Simulation summary

Within RPBE//rev-vdW-DF2, the decomposition of surface-bound RhH(PF3)4 to surface-bound Rh(PF3)4 and H on Rh(111) with 5.7 coadsorbed NH per nm² (periodic surface cell of 1.57 square nanometres) (remark: any barrier to entering the layer is left out) is found to have a TS energy vs. gas-phase reactant of 2.10 eV.
Within optB88-vdW//rev-vdW-DF2, the elementary step N2H4* → NH2NH* + H* on EtCp-covered Ir(111) (1.9 EtCp nm⁻²) (periodic surface cell of 1.61 square nanometres) (remark: the same calculation in rev-vdW-DF2 missed its lab check on clean surfaces' barriers; any barrier to entering the layer is left out) is found to have a TS energy vs. gas-phase reactant of -0.50 eV.
the reaction Ru(EtCp)2* → Ru(EtCp)* + (EtCp)* on Ru(10-15) precovered with 5.9 NH per nm² (1.69 nm² cell) was studied in RPBE//rev-vdW-DF2 (remark: the barrier may be too high, as the path starts above the reactants' lowest state; the layer rearranges into a higher form than its reference, and a lower one may exist; the search may have missed a lower arrangement of the layer), where its TS energy vs. gas-phase reactant equals 2.18 eV and its change in transition-state energy from the clean surface, with both energies relative to the gas equals 1.89 eV.
Within optB88-vdW//rev-vdW-DF2, the reaction chd* → cyclo[CH2CHCHCHCHCH]* + H* on Mo(110) precovered with 2.3 (Cp) per nm² (1.75 nm² cell, chd: 1,3-cyclohexadiene) (remark: the same calculation in rev-vdW-DF2 missed its lab check on clean surfaces' barriers; any barrier to entering the layer is left out) is found to have a TS energy vs. gas-phase reactant of -1.85 eV.